DFT results

Formula; Symmetry; Case; Theory; Remark; Result
Cd3SnTe4; P4/mmm; In substituting for Sn, 1 in 4; r2SCAN meta-GGA; doubtful: the cell's symmetry or starting geometry may have kept it from a lower structure; average nearest-neighbor distance at the 6-coordinate dopant site 3.048 Å
rock salt NiO; -; Li_Ni, 12.5% Li; GGA-PBEsol; not the ground state; average nearest-neighbor distance at the 6-coordinate dopant site 2.050 Å
Sr2TiNbO6; No. 123; Pb_Ti, 1 in 4; r2SCAN meta-GGA; doubtful: the cell's symmetry or starting geometry may have kept it from a lower structure; average nearest-neighbor distance at the 6-coordinate dopant site 2.275 Å
MgZn3O4; No. 221; P_O (next to 2 Mg and 4 Zn), 1 in 16; r2SCAN meta-GGA; -; "average nearest-neighbor distance at the 6-coordinate dopant site 2.319 Å; change in cell volume per atom 5.294 %"
cubic perovskite CsCdF3; No. 221; In_Cd, 1 in 7; GGA-PBEsol; doubtful; average nearest-neighbor distance at the 6-coordinate dopant site 2.128 Å
TaWS3Se; No. 156; Nb_Ta, 11.1% Nb; PBE+D3(BJ); doubtful: the cells may differ in a second way, such as a distortion that only some of them made, so their differences needn't come from the stated change; "average nearest-neighbor distance at the 6-coordinate dopant site 2.526 Å; change in cell volume per atom 0.031 %"
TiTaSi4; No. 11; Bi_Si (site 2 of 4), 12.5% Bi; GGA-PBEsol; -; "average nearest-neighbor distance at the 6-coordinate dopant site 2.881 Å; change in cell volume per atom 11.80 %"
InAl3O6; No. 146; Ge_Al (site 1 of 3), 1 in 12; GGA-PBEsol; doubtful; average nearest-neighbor distance at the 6-coordinate dopant site 1.946 Å
Hf4ZrN5; No. 139; Sn_Hf (site 2 of 2), 25% Sn; GGA-PBEsol; -; "average nearest-neighbor distance at the 6-coordinate dopant site 2.632 Å; change in cell volume per atom 12.34 %"
Mg6ZnO7; No. 166; Cl_O (site 2 of 4), 4.76% Cl; GGA-PBE; -; "average nearest-neighbor distance at the 6-coordinate dopant site 2.590 Å; change in cell volume per atom 7.109 %"
Pb2SeTe; No. 2; Sb_Se, 1 in 8; r2SCAN meta-GGA; -; average nearest-neighbor distance at the 6-coordinate dopant site 3.159 Å